GaMg14Mo (space group Amm2) by PET-OMat-S (machine-learned potential) -> formation energy 0.08 eV per atom
CCoMgNi2 (space group P4/mmm) by SevenNet-0 (machine-learned potential) -> formation energy -0.13 eV per atom
C2HfSi (space group P3m1) by PBE -> formation energy -0.12 eV per atom
ClKSe3 (space group R3m) by LDA -> formation energy -0.43 eV per atom
RuCoNiSi6 (space group P3m1) by PET-OMat-S (machine-learned potential) -> formation energy -0.37 eV per atom
BiCa4Sn (space group P4mm) by PBE -> formation energy -0.63 eV per atom
La2MoN4V (space group P-6m2) by PET-MAD-S 1.6 (machine-learned potential) -> formation energy -0.96 eV per atom
C49-Si2Ti by r2SCAN+SOC (remark: doubtful: it includes the strain energy of another functional's geometry) -> formation energy -0.55 eV per atom; vs measured: Si2Ti (orthorhombic, Fddd): formation enthalpy -42.9 kcal/mol